Simulation summary

A neutral Cu interstitial in In4GaAlN6 [R3] (24-atom cell) was studied in hybrid DFT (HSE06), where its calculated width of the largest electronic gap close to EF equals 1.083 eV and its calculated energy gap between occupied and unoccupied states equals 0.000 eV. Experimentally, undoped AgGaTe2 (chalcopyrite, I-42d) has a band gap of 1.32 eV (300 K). A hafnium atom occupying a silver lattice site in chalcopyrite AgGaTe₂ (1/8 substitution) was studied in hybrid DFT (HSE06) (remark: doubtful: the moment doesn't fit the electron count, so bands are partly filled on this k-mesh), where its calculated width of the largest electronic gap close to EF equals 0.923 eV, its calculated energy gap between occupied and unoccupied states equals 0.000 eV, its total spin magnetic moment of the cell equals 0.750 Bohr magnetons and its maximum local spin moment equals 0.440 Bohr magnetons. In experiments on undoped MgSe (zincblende, F-43m), the band gap is 4.0 eV. Within PBE0, an iridium atom occupying a magnesium lattice site in wurtzite MgSe (with 4.17% iridium) is found to have a calculated width of the largest electronic gap close to EF of 2.977 eV, a calculated energy gap between occupied and unoccupied states of 2.977 eV, a total spin magnetic moment of the cell of 3 Bohr magnetons and a maximum local spin moment of 1.923 Bohr magnetons. HfWO5 [Pm] was studied in BEEF-vdW, where its calculated width of the largest electronic gap close to EF equals 1.622 eV and its calculated energy gap between occupied and unoccupied states equals 1.622 eV. When undoped MgSiO3 (enstatite, Pbca) is measured, the band gap is 8.8 eV (300 K, normal-incidence specular reflectance). A carbon atom occupying an oxygen lattice site (4-fold site) in high-pressure clinoenstatite (MgSiO₃) (with 8.33% carbon) was studied in r2SCAN+D3(BJ), where its calculated width of the largest electronic gap close to EF equals 2.232 eV and its calculated energy gap between occupied and unoccupied states equals 2.232 eV. Within PBEsol+D3(BJ), a tin atom occupying a silicon lattice site (site 4 of 4) in monoclinic ordered Si₃.₅Ge₂.₅C [C2] (1/21 substitution) is found to have a calculated width of the largest electronic gap close to EF of 0.397 eV and a calculated energy gap between occupied and unoccupied states of 0.397 eV. Within DD-r2SCANH, a selenium atom occupying an oxygen lattice site (site 4 of 4) in monoclinic yttrium scandium niobium oxide (YScNb₂O₈) [C2] (1/16 substitution) is found to have a calculated width of the largest electronic gap close to EF of 3.835 eV and a calculated energy gap between occupied and unoccupied states of 3.835 eV. Within OFR2, an antimony atom occupying a mercury lattice site (site 1 of 2) in triclinic ordered Mg₀.₅Hg₀.₅Se [P1] (1/8 substitution) is found to have a calculated width of the largest electronic gap close to EF of 0.734 eV and a calculated energy gap between occupied and unoccupied states of 0.000 eV. Within MS1, HfSnS4 [P-3m1] is found to have a calculated width of the largest electronic gap close to EF of 1.449 eV and a calculated energy gap between occupied and unoccupied states of 1.449 eV. A neutral chlorine monovacancy in monoclinic NaSnF₂Cl [P2₁/m] (calculated in a cell of 30 atoms) was studied in DFT-PBEsol, where its calculated width of the largest electronic gap close to EF equals 2.163 eV and its calculated energy gap between occupied and unoccupied states equals 0.608 eV. Within HSE06+D3(BJ), an iodine atom occupying a chlorine lattice site (2-fold site) in monoclinic WCl₃Br [C2/m] (with 2.78% iodine) is found to have a calculated width of the largest electronic gap close to EF of 0.990 eV and a calculated energy gap between occupied and unoccupied states of 0.990 eV. NaAlPb2O6 [R3] was studied in hybrid DFT (HSE06), where its calculated width of the largest electronic gap close to EF equals 1.726 eV and its calculated energy gap between occupied and unoccupied states equals 1.726 eV.